Task: estimate the DFT (r2SCAN) result for GeNb3S6 in P6322.
Answer: elastic tensor component C11 181 GPa, elastic tensor component C12 47.0 GPa, elastic tensor component C13 22.4 GPa, elastic tensor component C33 99.3 GPa and elastic tensor component C44 36.1 GPa

Task: estimate the DFT (r2SCAN) result for MgZr2C in P63/mmc.
Answer: elastic tensor component C11 204 GPa, elastic tensor component C12 75.4 GPa, elastic tensor component C13 31.1 GPa, elastic tensor component C33 161 GPa and elastic tensor component C44 2.4 GPa

Q: What does DFT (r2SCAN) give for Li4Sr3Ge2N6 in C2/m?
A: The elastic tensor component C11 is 164 GPa, the elastic tensor component C12 is 65.2 GPa, the elastic tensor component C13 is 60.7 GPa, the elastic tensor component C22 is 151 GPa, the elastic tensor component C23 is 46.5 GPa and the elastic tensor component C33 is 171 GPa.

Q: What does r2SCAN+rVV10 give for β-BiI in C2/m?
A: The elastic tensor component C44 is 2.5 GPa, the elastic tensor component C55 is 8.8 GPa, the elastic tensor component C66 is 12.9 GPa, the elastic tensor component C15 is 1.7 GPa, the elastic tensor component C25 is 2.3 GPa and the elastic tensor component C35 is -5.9 GPa.

Q: What does r2SCAN+rVV10 give for C8H11NO3S2 in P-1?
A: The elastic tensor component C24 is -4.3 GPa, the elastic tensor component C25 is -0.1 GPa, the elastic tensor component C26 is -0.2 GPa, the elastic tensor component C34 is 0.9 GPa, the elastic tensor component C35 is -1.0 GPa and the elastic tensor component C36 is -0.4 GPa.

Q: What does DFT (r2SCAN) give for Ca3MoO6 in P21/c?
A: The elastic tensor component C46 is -6.7 GPa.

Q: What does r2SCAN+rVV10 give for Gd3Au3Bi4 in I-43d?
A: The elastic tensor component C11 is 128 GPa, the elastic tensor component C12 is 55.8 GPa and the elastic tensor component C44 is 41.5 GPa.

Q: What does DFT (r2SCAN) give for BaPt(AsO4)2 in C2/m?
A: The elastic tensor component C44 is 37.4 GPa, the elastic tensor component C55 is 37.1 GPa, the elastic tensor component C66 is 30.6 GPa, the elastic tensor component C15 is -12.1 GPa, the elastic tensor component C25 is -17.5 GPa and the elastic tensor component C35 is -22.2 GPa.